Relaxed structures from a DFT study of an As vacancy near the interface of pseudomorphic Al0.25Ga0.75As on GaAs(001)

They can include metastable forms and reference structures, such as a clean host or a free molecule. Learned potentials proposed many of the starting structures, and made any amorphous part.

A periodic cell (Al12As95Ga84, net moment 1 μB), relaxed in r2SCAN:
191
Lattice="11.3359 0 0 0 11.3359 0 0 0 34.0223" pbc="T T T"
As 1.408 1.408 0.707
As 7.078 1.413 0.708
As 9.913 4.249 0.707
As 4.249 4.253 0.703
As 1.412 7.08 0.704
As 7.079 7.081 0.705
As 4.25 9.92 0.705
As 9.918 9.919 0.708
Ga 8.499 -0.001 2.128
Ga 5.66 2.834 2.125
Ga 11.322 2.821 2.127
Ga 2.832 5.668 2.124
Ga 8.496 5.667 2.127
Ga 5.67 8.506 2.124
Ga 11.334 8.498 2.126
Ga 2.831 11.332 2.128
As 4.247 1.415 3.544
As 1.409 4.246 3.53
As 7.082 4.244 3.547
As 4.252 7.088 3.543
As 9.916 7.083 3.544
As 1.406 9.921 3.548
As 7.083 9.92 3.548
As 9.909 1.408 3.556
Ga 2.791 2.805 4.948
Ga 11.305 5.628 4.948
Ga 5.667 0.003 4.965
Ga 11.329 0.003 4.986
Ga 8.501 2.829 4.983
Ga 5.688 5.684 4.954
Ga 2.848 8.524 4.953
Ga 8.503 8.503 4.964
As 1.389 1.439 6.404
As 7.068 1.417 6.395
As 4.259 4.209 6.352
As 9.933 4.226 6.399
As 1.373 7.095 6.352
As 7.099 7.084 6.393
As 4.247 9.936 6.394
As 9.917 9.904 6.395
Ga 3.058 5.894 7.574
Ga 2.828 0.042 7.801
Ga 8.503 0.003 7.8
Ga 5.653 2.82 7.841
Ga 8.542 5.667 7.8
Ga 5.694 8.53 7.788
Ga 11.318 8.487 7.842
Ga 0.105 2.95 7.93
As 9.93 1.429 9.189
As 7.101 4.249 9.205
As 4.275 7.111 9.247
As 1.414 9.934 9.206
As 7.09 9.924 9.227
As 4.097 1.561 9.253
As 10.064 6.929 9.254
Ga 2.493 3.172 10.547
Ga 0.351 5.309 10.53
Ga 11.32 0.016 10.62
Ga 5.604 0.061 10.612
Ga 8.518 2.819 10.622
Ga 5.678 5.632 10.639
Ga 8.564 8.437 10.611
Ga 2.795 8.511 10.642
As 7.074 1.419 12.025
As 1.399 1.464 12.002
As 9.97 4.235 11.998
As 4.205 4.253 12.017
As 1.415 7.033 12.011
As 7.093 7.079 12.023
As 4.245 9.926 12.023
As 9.921 9.908 12.025
Ga 2.832 0.032 13.419
Ga 5.649 2.835 13.429
Ga 8.537 5.666 13.416
Ga 0.002 8.48 13.426
Ga 5.674 8.508 13.442
Ga 8.492 11.326 13.439
Ga 11.31 2.809 13.464
Ga 2.86 5.697 13.463
As 7.094 4.252 14.833
As 1.419 9.924 14.833
As 4.245 1.424 14.86
As 9.901 1.4 14.875
As 1.418 4.251 14.851
As 4.266 7.102 14.878
As 9.925 7.08 14.859
As 7.084 9.917 14.865
Ga 5.663 0.003 16.275
Ga 2.826 2.842 16.278
Ga 8.491 2.833 16.277
Ga 0.008 5.66 16.274
Ga 5.686 5.668 16.27
Ga 2.834 8.519 16.275
Ga 8.505 8.496 16.279
Ga -0.001 11.324 16.272
As 1.413 1.412 17.69
As 7.077 1.417 17.697
As 4.259 4.254 17.688
As 9.918 4.251 17.691
As 1.417 7.089 17.688
As 7.089 7.081 17.699
As 4.251 9.926 17.699
As 9.922 9.915 17.696
Ga 2.831 0.004 19.115
Ga 8.501 -0.001 19.109
Ga 5.664 2.835 19.114
Ga 11.334 2.832 19.108
Ga 2.837 5.671 19.104
Ga 8.506 5.665 19.115
Ga 0.001 8.498 19.114
Ga 5.668 8.502 19.111
As 4.247 1.421 20.536
As 9.916 1.418 20.532
As 7.086 4.248 20.534
As 1.419 4.25 20.526
As 4.249 7.087 20.532
As 9.918 7.085 20.537
As 1.418 9.917 20.534
As 7.086 9.917 20.533
Al 5.667 -0.001 21.945
Al 11.334 -0.001 21.945
Al 0.002 5.665 21.944
Al 5.667 5.668 21.945
Ga 2.831 2.836 21.957
Ga 8.501 2.832 21.957
Ga 2.833 8.501 21.957
Ga 8.501 8.501 21.957
As 1.41 1.413 23.37
As 7.079 1.412 23.371
As 4.253 4.256 23.37
As 9.923 4.254 23.37
As 1.412 7.079 23.37
As 7.079 7.08 23.37
As 4.254 9.922 23.37
As 9.921 9.922 23.371
Ga 2.832 -0.001 24.79
Ga 5.665 2.833 24.79
Ga 11.333 2.832 24.791
Ga 2.833 5.667 24.791
Ga 8.501 5.666 24.79
Ga 5.666 8.501 24.791
Ga 11.334 8.5 24.79
Ga 8.5 11.335 24.791
As 4.247 1.417 26.212
As 9.915 1.417 26.213
As 1.416 4.248 26.212
As 7.084 4.249 26.212
As 4.248 7.085 26.213
As 9.915 7.085 26.212
As 1.416 9.916 26.212
As 7.084 9.916 26.213
Ga 2.831 2.832 27.635
Ga 8.498 2.832 27.636
Al 5.666 5.666 27.625
Al 11.333 5.666 27.624
Ga 2.831 8.501 27.636
Ga 8.499 8.5 27.635
Al 5.665 11.335 27.624
Al 11.333 11.334 27.624
As 1.41 1.411 29.049
As 7.077 1.411 29.049
As 4.251 4.253 29.049
As 9.92 4.253 29.049
As 1.41 7.079 29.049
As 7.078 7.079 29.049
As 4.252 9.922 29.049
As 9.92 9.921 29.05
Ga 5.663 2.832 30.469
Ga 11.331 2.831 30.469
Ga 2.83 5.666 30.47
Ga 8.499 5.666 30.47
Ga 5.665 8.501 30.469
Ga 11.333 8.499 30.469
Ga 2.83 11.334 30.47
Ga 8.498 11.334 30.47
As 4.246 1.417 31.892
As 9.914 1.416 31.892
As 1.412 4.247 31.891
As 7.081 4.248 31.89
As 4.247 7.084 31.89
As 9.915 7.083 31.892
As 1.414 9.916 31.89
As 7.082 9.917 31.892
Al 5.665 0 33.306
Ga 2.827 2.831 33.314
Ga 8.495 2.832 33.312
Al 5.664 5.667 33.303
Al 11.331 5.664 33.307
Ga 2.831 8.5 33.311
Ga 8.5 8.5 33.313
Al 11.332 11.331 33.304

A periodic cell (Al12As95Ga84, net moment 1 μB), relaxed in r2SCAN:
191
Lattice="11.3359 0 0 0 11.3359 0 0 0 34.0223" pbc="T T T"
As 1.4 1.429 0.715
As 7.065 1.435 0.722
As 4.24 4.268 0.715
As 9.897 4.273 0.723
As 1.396 7.108 0.724
As 7.066 7.095 0.714
As 4.234 9.94 0.721
As 9.91 9.939 0.714
Ga 2.815 0.02 2.15
Ga 8.491 0.019 2.135
Ga 11.325 2.857 2.134
Ga 2.812 5.68 2.134
Ga 5.65 8.514 2.134
Ga 5.649 2.854 2.15
Ga 8.468 5.682 2.153
Ga 11.323 8.538 2.154
As 4.226 7.098 3.55
As 9.905 7.1 3.549
As 7.065 9.94 3.543
As 4.221 1.448 3.571
As 9.908 1.443 3.551
As 1.404 4.264 3.558
As 7.041 4.274 3.591
As 1.394 9.966 3.592
Ga 5.648 0.021 4.96
Ga 11.325 0.085 5.021
Ga 8.495 2.849 4.974
Ga 2.808 2.86 5.014
Ga 5.587 5.68 5.018
Ga 11.32 5.685 4.969
Ga 2.819 8.511 4.973
Ga 8.483 8.522 4.951
As 7.061 1.439 6.377
As 9.918 4.269 6.392
As 1.401 7.087 6.391
As 7.053 7.109 6.361
As 4.229 9.944 6.377
As 9.897 9.951 6.362
As 1.367 1.543 6.498
As 4.131 4.301 6.493
Ga 2.78 0.007 7.78
Ga 8.489 0.018 7.781
Ga 5.663 2.888 7.78
Ga 8.489 5.703 7.753
Ga 5.651 8.517 7.78
Ga 11.302 8.514 7.754
Ga 0.001 3.05 8.033
Ga 2.628 5.668 8.023
As 4.287 1.381 9.162
As 9.913 1.41 9.205
As 7.122 4.244 9.194
As 9.991 7.012 9.161
As 4.259 7.092 9.204
As 1.424 9.883 9.194
As 7.123 9.882 9.187
Ga 0.334 5.321 10.041
Ga 8.536 2.823 10.638
Ga 5.706 5.672 10.57
Ga 8.566 8.437 10.596
Ga 2.843 8.465 10.637
Ga 5.715 11.288 10.625
Ga 11.331 11.298 10.57
Ga 3.066 2.601 10.828
As 10.077 4.276 11.861
As 1.39 6.921 11.857
As 1.397 1.367 12.037
As 7.109 1.393 12.027
As 4.3 4.27 12.036
As 7.122 7.057 12.013
As 4.273 9.893 12.026
As 9.946 9.881 12.012
Ga 8.609 5.63 13.345
Ga 0.037 8.391 13.342
Ga 11.331 2.856 13.407
Ga 2.81 5.672 13.406
Ga 5.7 8.473 13.434
Ga 8.53 11.302 13.434
Ga 5.711 2.797 13.456
Ga 2.87 11.292 13.456
As 9.949 1.399 14.83
As 1.44 4.226 14.842
As 7.158 4.24 14.806
As 9.953 7.05 14.827
As 4.268 7.054 14.829
As 1.427 9.843 14.805
As 4.269 1.397 14.86
As 7.11 9.892 14.851
Ga 5.708 5.641 16.231
Ga 0.026 11.293 16.23
Ga 2.85 2.817 16.271
Ga 8.53 2.808 16.256
Ga 0.025 5.642 16.258
Ga 2.859 8.472 16.256
Ga 8.533 8.47 16.253
Ga 5.693 11.31 16.268
As 1.432 1.38 17.667
As 7.107 1.398 17.678
As 4.286 4.235 17.667
As 9.941 4.23 17.678
As 1.437 7.061 17.678
As 7.106 7.059 17.669
As 4.269 9.896 17.677
As 9.944 9.897 17.669
Ga 0.018 2.805 19.091
Ga 5.688 2.816 19.097
Ga 2.862 5.649 19.092
Ga 8.52 5.646 19.096
Ga 0.021 8.482 19.096
Ga 5.689 8.478 19.093
Ga 2.851 11.315 19.097
Ga 8.525 11.314 19.093
As 4.264 1.403 20.517
As 9.932 1.401 20.52
As 1.438 4.229 20.51
As 7.102 4.234 20.521
As 4.266 7.071 20.52
As 9.932 7.071 20.517
As 1.433 9.901 20.521
As 7.103 9.9 20.515
Ga 2.848 2.82 21.946
Ga 8.516 2.819 21.948
Al 0.016 5.651 21.928
Al 5.682 5.654 21.936
Ga 2.848 8.488 21.948
Ga 8.516 8.488 21.947
Al 0.014 11.321 21.936
Al 5.682 11.321 21.931
As 1.422 1.404 23.361
As 7.089 1.402 23.361
As 4.264 4.246 23.361
As 9.934 4.246 23.359
As 1.421 7.069 23.359
As 7.09 7.072 23.361
As 4.265 9.915 23.361
As 9.932 9.913 23.361
Ga 0.008 2.827 24.785
Ga 5.675 2.826 24.786
Ga 2.841 5.66 24.785
Ga 8.511 5.66 24.785
Ga 0.008 8.493 24.785
Ga 5.676 8.494 24.786
Ga 2.842 11.328 24.786
Ga 8.509 11.328 24.785
As 4.252 1.416 26.209
As 9.921 1.416 26.207
As 1.421 4.247 26.208
As 7.089 4.247 26.208
As 4.252 7.083 26.207
As 9.92 7.083 26.208
As 1.421 9.914 26.208
As 7.089 9.915 26.208
Al 0.002 -0.001 27.624
Ga 2.835 2.833 27.637
Ga 8.504 2.833 27.636
Al 0.002 5.667 27.624
Al 5.669 5.667 27.624
Ga 2.836 8.5 27.636
Ga 8.503 8.501 27.636
Al 5.67 11.334 27.624
As 7.077 1.416 29.05
As 9.92 4.259 29.05
As 1.409 7.084 29.05
As 4.252 9.927 29.05
As 1.409 1.418 29.052
As 4.25 4.26 29.052
As 7.077 7.085 29.05
As 9.919 9.928 29.05
Ga 2.83 0.005 30.474
Ga 8.496 0.005 30.476
Ga 5.663 2.838 30.473
Ga 11.331 2.842 30.477
Ga 2.827 5.674 30.477
Ga 8.497 5.673 30.473
Ga 5.663 8.508 30.476
Ga 11.331 8.508 30.473
As 4.242 1.427 31.896
As 9.907 1.429 31.898
As 1.405 4.264 31.904
As 7.076 4.26 31.895
As 4.239 7.097 31.898
As 9.908 7.096 31.895
As 1.409 9.928 31.895
As 7.076 9.929 31.901
Al 5.657 0.012 33.319
Al 11.327 0.013 33.311
Ga 2.825 2.844 33.322
Ga 8.489 2.847 33.324
Al 5.656 5.678 33.312
Al 11.319 5.686 33.323
Ga 2.821 8.515 33.324
Ga 8.493 8.512 33.324

A periodic cell (Al12As95Ga84, net moment 1 μB), relaxed in r2SCAN:
191
Lattice="11.3359 0 0 0 11.3359 0 0 0 34.0223" pbc="T T T"
As 1.416 1.411 0.72
As 7.082 1.419 0.72
As 4.259 4.253 0.721
As 9.918 4.256 0.72
As 1.413 7.088 0.721
As 7.084 7.08 0.72
As 4.251 9.923 0.72
As 9.926 9.922 0.72
Ga 8.506 0.004 2.137
Ga 0.005 2.839 2.137
Ga 2.83 5.664 2.137
Ga 5.666 8.5 2.136
Ga 5.676 2.839 2.153
Ga 8.496 5.665 2.152
Ga 0.004 8.51 2.153
Ga 2.831 11.33 2.152
As 7.085 9.92 3.546
As 4.244 1.425 3.561
As 9.925 1.423 3.553
As 1.417 4.253 3.559
As 7.086 4.252 3.59
As 4.247 7.08 3.553
As 9.928 7.078 3.562
As 1.417 9.922 3.59
Ga 0.002 0.036 4.998
Ga 5.667 0.003 4.959
Ga 2.83 2.84 4.992
Ga 8.538 2.837 4.998
Ga 0.005 5.664 4.993
Ga 5.635 5.668 4.996
Ga 2.833 8.47 4.995
Ga 8.504 8.502 4.958
As 7.087 1.418 6.374
As 1.399 1.478 6.442
As 9.979 4.234 6.443
As 4.194 4.271 6.439
As 1.436 7.029 6.439
As 7.084 7.086 6.374
As 4.251 9.918 6.373
As 9.919 9.922 6.374
Ga 2.822 0.002 7.769
Ga 8.502 0 7.783
Ga 5.667 2.847 7.769
Ga 8.503 5.657 7.769
Ga 0.012 8.501 7.769
Ga 5.67 8.505 7.783
Ga 0.107 2.942 8.03
Ga 2.731 5.566 8.022
As 9.909 1.409 9.204
As 4.215 1.453 9.17
As 7.085 4.252 9.197
As 9.954 7.05 9.17
As 4.261 7.096 9.202
As 1.417 9.92 9.197
As 7.085 9.92 9.194
Ga 2.722 2.941 10.468
Ga 0.106 5.557 10.469
Ga 5.65 0.017 10.614
Ga 8.498 2.822 10.604
Ga 5.669 5.68 10.602
Ga 2.845 8.504 10.602
Ga 8.518 8.485 10.614
Ga 11.323 11.333 10.603
As 7.076 1.419 12.021
As 1.409 1.462 11.966
As 9.963 4.245 11.966
As 4.202 4.257 11.963
As 1.422 7.038 11.964
As 7.091 7.083 12.021
As 4.248 9.927 12.021
As 9.919 9.911 12.022
Ga 2.837 0.031 13.407
Ga 5.634 2.83 13.405
Ga 11.334 2.834 13.424
Ga 2.833 5.668 13.422
Ga 8.531 5.672 13.407
Ga 5.67 8.506 13.436
Ga 11.331 8.47 13.405
Ga 8.496 11.332 13.437
As 4.24 1.426 14.85
As 9.917 1.418 14.843
As 1.416 4.251 14.845
As 7.083 4.25 14.809
As 4.248 7.085 14.842
As 9.925 7.077 14.85
As 1.416 9.918 14.809
As 7.084 9.918 14.855
Ga 5.675 5.668 16.25
Ga 11.335 11.326 16.249
Ga 5.664 0.003 16.265
Ga 2.827 2.84 16.272
Ga 8.491 2.834 16.253
Ga 0.005 5.662 16.268
Ga 2.832 8.511 16.253
Ga 8.503 8.499 16.269
As 1.411 1.409 17.678
As 7.081 1.419 17.681
As 9.912 4.25 17.677
As 4.258 4.255 17.678
As 1.417 7.09 17.678
As 7.083 7.08 17.68
As 4.248 9.922 17.68
As 9.923 9.919 17.681
Ga 2.83 0 19.103
Ga 8.501 0.001 19.099
Ga 5.666 2.836 19.104
Ga 11.329 2.829 19.097
Ga 2.837 5.673 19.098
Ga 8.501 5.666 19.103
Ga 0.001 8.502 19.104
Ga 5.666 8.501 19.099
As 4.247 1.419 20.524
As 9.914 1.418 20.525
As 1.417 4.249 20.515
As 7.085 4.249 20.527
As 4.249 7.088 20.525
As 9.916 7.086 20.524
As 1.418 9.917 20.527
As 7.085 9.917 20.521
Al 5.667 0 21.938
Al 11.334 0 21.941
Ga 2.831 2.836 21.95
Al 0.001 5.666 21.936
Al 5.667 5.669 21.941
Ga 8.501 2.834 21.954
Ga 2.833 8.502 21.954
Ga 8.501 8.502 21.951
As 1.412 1.414 23.365
As 7.079 1.412 23.366
As 4.253 4.255 23.365
As 9.924 4.255 23.365
As 1.411 7.079 23.365
As 7.08 7.081 23.366
As 4.255 9.924 23.366
As 9.922 9.923 23.366
Ga 2.833 0.001 24.79
Ga 8.501 0 24.79
Ga -0.001 2.834 24.79
Ga 5.666 2.834 24.79
Ga 2.833 5.668 24.79
Ga 8.502 5.668 24.79
Ga -0.001 8.501 24.79
Ga 5.667 8.502 24.79
As 4.248 1.419 26.212
As 9.917 1.419 26.212
As 1.417 4.25 26.212
As 7.086 4.25 26.212
As 4.249 7.086 26.212
As 9.917 7.086 26.212
As 1.418 9.918 26.212
As 7.085 9.918 26.212
Al 0 0.001 27.628
Al 5.668 0.001 27.628
Ga 2.833 2.835 27.64
Ga 8.502 2.834 27.64
Al 0 5.668 27.628
Al 5.667 5.669 27.628
Ga 2.834 8.502 27.64
Ga 8.502 8.502 27.64
As 1.412 1.414 29.054
As 7.081 1.413 29.054
As 4.254 4.256 29.054
As 9.924 4.255 29.054
As 1.413 7.08 29.054
As 7.08 7.082 29.054
As 4.256 9.923 29.053
As 9.923 9.924 29.053
Ga 2.834 0 30.477
Ga 8.502 0 30.479
Ga 0.001 2.836 30.48
Ga 5.668 2.834 30.477
Ga 2.833 5.668 30.48
Ga 8.502 5.669 30.477
Ga 0 8.503 30.477
Ga 5.669 8.503 30.479
As 4.251 1.418 31.899
As 9.918 1.418 31.901
As 1.418 4.251 31.906
As 7.086 4.251 31.898
As 4.25 7.087 31.901
As 9.918 7.087 31.899
As 1.418 9.919 31.898
As 7.086 9.919 31.903
Al 0.002 0.001 33.316
Al 5.668 0.002 33.319
Ga 2.838 2.831 33.329
Ga 8.502 2.836 33.325
Al 5.669 5.668 33.316
Al 11.333 5.672 33.321
Ga 2.833 8.503 33.325
Ga 8.504 8.502 33.328

A periodic cell (Al12As95Ga84, charge +1), relaxed in r2SCAN:
191
Lattice="11.3359 0 0 0 11.3359 0 0 0 34.0223" pbc="T T T"
As 1.42 1.405 0.695
As 7.088 1.409 0.699
As 4.264 4.248 0.695
As 9.922 4.246 0.695
As 1.423 7.082 0.695
As 7.09 7.077 0.699
As 4.259 9.916 0.699
As 9.927 9.914 0.699
Ga 5.672 2.827 2.11
Ga 11.331 2.817 2.101
Ga 2.851 5.673 2.101
Ga 8.511 5.664 2.111
Ga 0.005 8.494 2.11
Ga 5.679 8.501 2.11
Ga 2.842 11.333 2.11
Ga 8.503 11.325 2.11
As 4.257 1.412 3.538
As 9.92 1.405 3.538
As 1.423 4.246 3.503
As 7.091 4.246 3.537
As 4.264 7.085 3.538
As 9.926 7.079 3.538
As 1.423 9.914 3.537
As 7.091 9.914 3.539
Ga 2.824 2.844 4.916
Ga 8.487 2.807 4.947
Ga 0.021 5.647 4.917
Ga 5.695 5.683 4.947
Ga 2.861 8.518 4.947
Ga 11.322 11.31 4.948
Ga 8.508 8.497 4.951
Ga 5.674 11.331 4.952
As 1.453 1.399 6.359
As 7.074 1.411 6.387
As 4.27 4.215 6.358
As 9.912 4.275 6.359
As 1.393 7.093 6.358
As 7.108 7.081 6.387
As 4.258 9.931 6.387
As 9.924 9.897 6.387
Ga 11.125 2.612 7.603
Ga 3.058 5.88 7.602
Ga 2.857 0.009 7.832
Ga 5.659 2.812 7.831
Ga 8.521 5.679 7.831
Ga 5.699 8.522 7.782
Ga 11.325 8.483 7.831
Ga 8.483 11.306 7.782
As 9.894 1.38 9.25
As 7.09 4.246 9.208
As 4.288 7.111 9.249
As 1.423 9.913 9.208
As 7.091 9.913 9.232
As 4.128 1.541 9.252
As 10.052 6.952 9.251
Ga 2.54 3.126 10.535
Ga 0.299 5.37 10.534
Ga 5.618 0.05 10.623
Ga 8.562 8.442 10.625
Ga 8.502 2.855 10.652
Ga 5.678 5.636 10.652
Ga 2.813 8.502 10.652
Ga 0.032 11.324 10.652
As 7.082 1.413 12.03
As 1.421 1.463 12.012
As 4.202 4.247 12.011
As 9.979 4.243 12.011
As 1.425 7.026 12.012
As 7.099 7.077 12.03
As 4.255 9.921 12.031
As 9.927 9.905 12.031
Ga 2.842 0.019 13.436
Ga 5.646 2.825 13.435
Ga 8.534 5.665 13.435
Ga 0.003 8.469 13.435
Ga 11.321 2.806 13.472
Ga 2.861 5.682 13.473
Ga 5.679 8.502 13.454
Ga 8.501 11.324 13.454
As 7.092 4.244 14.833
As 1.424 9.911 14.834
As 4.251 1.416 14.866
As 9.911 1.398 14.877
As 1.423 4.244 14.859
As 4.269 7.092 14.877
As 9.929 7.074 14.866
As 7.091 9.912 14.868
Ga 2.832 2.835 16.288
Ga 8.494 2.827 16.281
Ga 0.013 5.654 16.284
Ga 5.688 5.661 16.277
Ga 2.84 8.509 16.282
Ga 8.51 8.493 16.289
Ga 0.006 11.316 16.277
Ga 5.671 11.332 16.285
As 1.419 1.403 17.691
As 7.085 1.411 17.698
As 4.264 4.248 17.691
As 9.921 4.244 17.691
As 1.423 7.082 17.691
As 7.094 7.074 17.698
As 4.257 9.918 17.699
As 9.929 9.91 17.698
Ga 0.002 2.824 19.11
Ga 5.671 2.829 19.119
Ga 2.844 5.665 19.11
Ga 8.511 5.659 19.119
Ga 0.008 8.492 19.119
Ga 5.674 8.495 19.114
Ga 2.838 11.332 19.119
Ga 8.508 11.33 19.114
As 4.253 1.414 20.535
As 9.922 1.412 20.532
As 1.425 4.242 20.524
As 7.093 4.242 20.534
As 4.255 7.081 20.532
As 9.924 7.079 20.535
As 1.425 9.91 20.534
As 7.093 9.91 20.531
Al 0.009 5.659 21.943
Al 5.674 5.662 21.945
Al 0.006 11.329 21.945
Al 5.674 11.33 21.944
Ga 2.837 2.83 21.957
Ga 8.508 2.827 21.959
Ga 2.84 8.496 21.959
Ga 8.508 8.495 21.958
As 1.418 1.407 23.367
As 7.087 1.406 23.368
As 4.261 4.25 23.367
As 9.93 4.248 23.367
As 1.419 7.073 23.367
As 7.087 7.074 23.368
As 4.262 9.917 23.368
As 9.929 9.917 23.368
Ga 0.006 2.827 24.788
Ga 5.673 2.828 24.787
Ga 2.841 5.662 24.788
Ga 8.509 5.661 24.787
Ga 0.006 8.495 24.787
Ga 5.674 8.496 24.788
Ga 2.84 11.33 24.787
Ga 8.508 11.329 24.787
As 4.255 1.412 26.208
As 9.923 1.412 26.208
As 1.424 4.243 26.208
As 7.092 4.243 26.207
As 4.256 7.08 26.209
As 9.924 7.08 26.208
As 1.424 9.911 26.207
As 7.092 9.911 26.208
Ga 2.84 2.828 27.628
Ga 8.508 2.828 27.628
Al 0.007 5.661 27.617
Al 5.674 5.662 27.618
Ga 2.84 8.496 27.628
Ga 8.508 8.495 27.628
Al 0.006 11.329 27.618
Al 5.674 11.33 27.617
As 1.419 1.407 29.043
As 7.087 1.407 29.044
As 4.26 4.249 29.043
As 9.93 4.248 29.043
As 1.419 7.074 29.043
As 7.088 7.075 29.044
As 4.261 9.917 29.044
As 9.929 9.916 29.044
Ga 0.005 2.827 30.459
Ga 5.673 2.828 30.458
Ga 2.841 5.662 30.46
Ga 8.509 5.662 30.458
Ga 0.006 8.495 30.458
Ga 5.675 8.496 30.459
Ga 2.84 11.331 30.458
Ga 8.508 11.329 30.459
As 4.256 1.412 31.884
As 9.924 1.411 31.884
As 1.424 4.245 31.886
As 7.091 4.244 31.881
As 4.258 7.08 31.885
As 9.925 7.079 31.884
As 1.424 9.912 31.881
As 7.092 9.912 31.886
Ga 2.84 2.828 33.298
Ga 8.504 2.827 33.295
Al 0.006 5.662 33.294
Al 5.678 5.663 33.291
Ga 2.841 8.5 33.295
Ga 8.509 8.495 33.298
Al 0.005 11.327 33.291
Al 5.673 11.331 33.293

A periodic cell (Al12As95Ga84, charge +3), relaxed in r2SCAN:
191
Lattice="11.3359 0 0 0 11.3359 0 0 0 34.0223" pbc="T T T"
As 1.412 1.441 0.708
As 7.077 1.448 0.721
As 4.253 4.28 0.714
As 9.916 4.282 0.708
As 1.405 7.13 0.723
As 7.08 7.11 0.707
As 4.245 9.952 0.712
As 9.918 9.953 0.716
Ga 2.832 0.035 2.139
Ga 8.505 0.037 2.141
Ga 11.331 2.861 2.129
Ga 2.824 5.698 2.123
Ga 8.504 5.703 2.131
Ga 5.669 8.536 2.125
Ga 5.664 2.868 2.15
Ga -0.001 8.561 2.161
As 1.413 4.277 3.537
As 4.24 7.119 3.529
As 9.919 7.119 3.548
As 7.08 9.956 3.541
As 4.235 1.454 3.562
As 9.925 1.455 3.56
As 7.104 4.279 3.559
As 1.399 10.009 3.591
Ga 5.679 5.718 4.931
Ga 11.31 5.663 4.949
Ga 2.842 8.561 4.937
Ga 5.664 0.034 4.958
Ga 2.78 2.841 4.979
Ga 8.528 2.862 4.997
Ga 8.505 8.548 4.954
Ga 0.006 0.123 5.059
As 4.272 4.237 6.348
As 1.375 7.133 6.338
As 7.086 1.441 6.377
As 9.942 4.285 6.429
As 7.065 7.136 6.352
As 4.231 9.971 6.375
As 9.927 9.954 6.38
As 1.36 1.61 6.548
Ga 3.078 5.943 7.529
Ga 2.779 0.036 7.778
Ga 8.531 0.05 7.788
Ga 5.704 2.865 7.811
Ga 8.48 5.722 7.75
Ga 11.307 8.523 7.813
Ga 5.683 8.569 7.772
Ga 0.064 3.203 8.155
As 4.274 1.394 9.171
As 9.948 1.471 9.211
As 7.129 4.253 9.2
As 9.944 7.031 9.186
As 4.288 7.123 9.226
As 1.417 9.917 9.201
As 7.132 9.924 9.197
Ga 0.059 5.283 10.247
Ga 5.704 5.641 10.595
Ga 2.777 8.458 10.636
Ga 8.526 8.457 10.614
Ga 5.676 11.28 10.632
Ga 11.305 11.315 10.593
Ga 8.487 2.784 10.657
Ga 3.034 2.59 10.844
As 1.349 6.882 11.847
As 7.066 1.369 12.043
As 9.945 4.22 11.978
As 4.27 4.265 12.04
As 7.086 7.065 12.022
As 4.233 9.869 12.021
As 9.922 9.885 12.018
As 1.372 1.362 12.061
Ga 0.001 8.378 13.346
Ga 8.526 5.641 13.411
Ga 2.782 5.658 13.42
Ga 5.661 8.47 13.449
Ga 5.674 2.788 13.47
Ga 11.31 2.831 13.458
Ga 2.838 11.274 13.468
Ga 8.502 11.292 13.453
As 7.102 4.226 14.837
As 4.232 7.047 14.835
As 9.923 7.047 14.84
As 1.396 9.824 14.806
As 4.239 1.383 14.864
As 9.915 1.382 14.852
As 1.416 4.222 14.857
As 7.08 9.883 14.858
Ga 11.335 11.276 16.247
Ga 2.826 2.804 16.286
Ga 8.501 2.801 16.28
Ga 5.663 5.635 16.258
Ga 11.334 5.638 16.276
Ga 2.828 8.465 16.271
Ga 8.504 8.467 16.271
Ga 5.667 11.304 16.281
As 1.406 1.369 17.669
As 7.079 1.39 17.686
As 4.252 4.225 17.681
As 9.915 4.225 17.684
As 1.41 7.055 17.687
As 7.077 7.052 17.674
As 4.243 9.889 17.68
As 9.918 9.888 17.68
Ga 5.666 2.811 19.115
Ga 11.332 2.798 19.103
Ga 2.833 5.643 19.111
Ga 8.496 5.643 19.11
Ga 5.665 8.475 19.105
Ga 11.334 8.477 19.114
Ga 2.83 11.308 19.11
Ga 8.502 11.311 19.109
As 4.241 1.399 20.521
As 9.911 1.398 20.523
As 1.414 4.222 20.515
As 7.082 4.229 20.525
As 4.244 7.068 20.522
As 9.909 7.068 20.522
As 1.414 9.897 20.525
As 7.082 9.895 20.518
Al 11.334 5.649 21.941
Al 5.665 5.654 21.947
Al 5.666 11.32 21.943
Al 11.334 11.321 21.948
Ga 2.831 2.817 21.959
Ga 8.5 2.819 21.96
Ga 2.833 8.486 21.96
Ga 8.498 8.487 21.959
As 1.408 1.404 23.365
As 7.075 1.404 23.362
As 4.248 4.244 23.363
As 9.917 4.245 23.363
As 1.407 7.07 23.361
As 7.076 7.073 23.364
As 4.249 9.913 23.362
As 9.916 9.913 23.363
Ga 5.665 2.829 24.796
Ga 11.333 2.829 24.796
Ga 2.83 5.662 24.795
Ga 8.5 5.663 24.796
Ga 5.665 8.497 24.796
Ga 11.333 8.496 24.795
Ga 2.832 11.33 24.797
Ga 8.499 11.331 24.796
As 4.243 1.42 26.209
As 9.911 1.42 26.208
As 1.413 4.25 26.208
As 7.081 4.25 26.208
As 4.242 7.088 26.207
As 9.911 7.088 26.208
As 1.413 9.918 26.208
As 7.081 9.918 26.208
Al 5.665 0.005 27.632
Al 11.334 0.007 27.633
Ga 2.83 2.84 27.645
Ga 8.499 2.84 27.645
Al 5.665 5.674 27.632
Al 11.334 5.673 27.632
Ga 2.832 8.507 27.644
Ga 8.499 8.508 27.645
As 7.077 1.425 29.049
As 4.248 4.265 29.049
As 1.409 7.093 29.049
As 7.075 7.094 29.05
As 4.248 9.933 29.05
As 9.915 9.934 29.049
As 1.407 1.428 29.052
As 9.917 4.265 29.05
Ga 2.831 0.016 30.48
Ga 8.499 0.016 30.482
Ga 5.664 2.849 30.479
Ga 11.333 2.853 30.486
Ga 2.831 5.684 30.481
Ga 8.499 5.684 30.48
Ga 5.665 8.519 30.483
Ga 11.333 8.517 30.478
As 4.246 1.438 31.893
As 9.911 1.439 31.896
As 1.414 4.275 31.901
As 7.08 4.269 31.891
As 4.243 7.107 31.895
As 9.912 7.108 31.892
As 1.412 9.937 31.891
As 7.081 9.94 31.898
Al 5.667 0.028 33.321
Al 11.334 0.023 33.313
Ga 2.834 2.858 33.325
Ga 8.495 2.859 33.325
Al 5.666 5.691 33.314
Al 11.333 5.703 33.322
Ga 2.829 8.529 33.324
Ga 8.503 8.528 33.325
